Simulation summary

At the transition-state theory on PBEsol level, an isolated Ni adatom at the A step of stepped Pd(111) (square microfacet) (remark: the same calculation in r2SCAN+rVV10 missed its lab check on barriers) shows a jump rate per path parallel to the step at its foot, 25 °C of 270 s⁻¹, a jump rate per path parallel to the step at its foot, 100 °C of 32000 s⁻¹, a jump rate per path parallel to the step at its foot, 250 °C of 7.2e+06 s⁻¹ and a jump rate per path parallel to the step at its foot, 400 °C of 1.4e+08 s⁻¹. According to transition-state theory on r2SCAN+rVV10 with RPBE's prefactor, a single Ir adatom at an A step (with a square microfacet) of fcc Co(111) (remark: this method missed its lab check on barriers) has a jump rate per path parallel to the step at its foot, 25 °C of 33000 s⁻¹, a jump rate per path parallel to the step at its foot, 100 °C of 1.3e+06 s⁻¹, a jump rate per path parallel to the step at its foot, 250 °C of 8e+07 s⁻¹ and a jump rate per path parallel to the step at its foot, 400 °C of 8e+08 s⁻¹. At the transition-state theory on PBEsol level, an isolated Pt adatom at the A step of stepped Ti(0001) (square microfacet) (remark: the same calculation in r2SCAN+rVV10 missed its lab check on barriers) shows a jump rate per path parallel to the step at its foot, 25 °C of 3.2e+06 s⁻¹, a jump rate per path parallel to the step at its foot, 100 °C of 4.7e+07 s⁻¹, a jump rate per path parallel to the step at its foot, 250 °C of 1e+09 s⁻¹ and a jump rate per path parallel to the step at its foot, 400 °C of 5.6e+09 s⁻¹. According to transition-state theory on PBEsol with r2SCAN+rVV10's prefactor, Au/Mg(0001) (single adatom, B step, triangular microfacet) (remark: the same calculation in r2SCAN+rVV10 missed its lab check on barriers; the adatom is metastable, as it's lower once it enters or rearranges the surface) has a jump rate per path parallel to the step at its foot, 25 °C of 2.8e+06 s⁻¹, a jump rate per path parallel to the step at its foot, 100 °C of 4e+07 s⁻¹, a jump rate per path parallel to the step at its foot, 250 °C of 8e+08 s⁻¹ and a jump rate per path parallel to the step at its foot, 400 °C of 4.2e+09 s⁻¹.